{"compound": "AgRuSbO6", "space_group": "C2/c", "method": "r2SCAN", "per-atom electron population of the occupied Sb(5p) states": 1.0, "centroid of the occupied Sb 5p PDOS (EF = 0) [eV]": -5.45, "per-atom electron population of the occupied O(2p) states": 4.9, "centroid of the occupied O 2p PDOS (EF = 0) [eV]": -3.47}
{"compound": "PbP2O6", "space_group": "P21/c, #14", "method": "r2SCAN", "per-atom electron population of the occupied Pb(6s) states": 1.9, "normalized first moment of the occupied Pb 6s projected density of states about the VBM [eV]": -4.46, "per-atom electron population of the occupied Pb(6p) states": 0.8, "normalized first moment of the occupied Pb 6p projected density of states about the VBM [eV]": -3.84, "per-atom electron population of the occupied P(3p) states": 1.1, "normalized first moment of the occupied P 3p projected density of states about the VBM [eV]": -5.96}
{"compound": "C5H8N2O3", "space_group": "P21, #4", "method": "r2SCAN+rVV10", "per-atom electron population of the occupied N(2p) states": 3.7, "normalized first moment of the occupied N 2p projected density of states about the VBM [eV]": -5.11}
{"compound": "Ca2TaN3", "space_group": "Cmc21, #36", "method": "r2SCAN", "per-atom electron population of the occupied Ta(5d) states": 2.9, "normalized first moment of the occupied Ta 5d projected density of states about the VBM [eV]": -2.61, "per-atom electron population of the occupied N(2p) states": 4.5, "normalized first moment of the occupied N 2p projected density of states about the VBM [eV]": -1.58}